Compound  Functional  Result
CH3CH2CH2C(ads) on Co(0001)  rev-vdW-DF2  nearest-neighbour C_ads–Co_surf distance 1.87 Å; longest C-C bond length in the adsorbate 1.54 Å
CH2CH2CHCHCH ring adsorbed on Co/Si-terminated CoSi(100)  rev-vdW-DF2  nearest-neighbour C_ads–Co_surf distance 2.08 Å; nearest-neighbour C_ads–Si_surf distance 1.94 Å; longest C-C bond length in the adsorbate 1.56 Å